At the DFT (r2SCAN) level, tetragonal CaCuIn5 (P4/mmm, #123) shows a plasma frequency of 6.49 eV, a rms Fermi velocity of 9.53 ×10⁵ m/s, a resistivity times mean free path of 12.0 ×10⁻¹⁶ Ω m², a lowest plasma frequency of 5.81 eV, a highest plasma frequency of 6.80 eV and a resistivity times mean free path along best axis of 11.4 ×10⁻¹⁶ Ω m².
At the DFT (r2SCAN) level, TiPt2Zn (I4/mmm) shows a mean Bader charge (Ti) of 1.60 e, a mean Bader charge (Pt) of -1.00 e and a mean Bader charge (Zn) of 0.41 e.